First-principles data

Q: What does r²SCAN+rVV10 with HSE06 band edges give for the Ag2O (110)/cubic CsPbBr3 (110) heterojunction?
A: The ΔE_v (film relative to the substrate) is -0.663 eV and the ΔE_c (film relative to the substrate) is -0.655 eV.

Task: estimate the r²SCAN+rVV10 result for FeAl6 (001) grown on trigonal GeO2 (10-11).
Answer: shortest nearest-neighbor distance across the interface 1.76 angstrom